First-principles data

Q: What does r²SCAN give for Sc2RuCu2 (space group I4/mmm)?
A: The ρ × λ (worst axis) is 15.0 ×10⁻¹⁶ Ω m².

Q: What does r²SCAN give for Ca2ZnAl3 (space group Cm)?
A: The ρ × λ (worst axis) is 25.7 ×10⁻¹⁶ Ω m².

Q: What does r²SCAN give for Y3Pd2Ag (space group P4/mmm)?
A: The ρ × λ (worst axis) is 14.1 ×10⁻¹⁶ Ω m².

Q: What does r²SCAN give for SrMgGaGe2 (space group I-4m2)?
A: The ρ × λ (worst axis) is 36.1 ×10⁻¹⁶ Ω m².

Task: estimate the r²SCAN result for BaYMg17 (space group R3m).
Answer: ρ × λ (worst axis) 25.4 ×10⁻¹⁶ Ω m²

Q: What does r²SCAN give for La6CoNi2 (space group P2_1/c)?
A: The ρ × λ (worst axis) is 36.0 ×10⁻¹⁶ Ω m².

Task: estimate the r²SCAN result for Zr2IrZn16 (space group R3m).
Answer: ρ × λ (worst axis) 39.0 ×10⁻¹⁶ Ω m²

Q: What does r²SCAN give for CuZn5 (space group Pmma)?
A: The ρ × λ (worst axis) is 11.5 ×10⁻¹⁶ Ω m².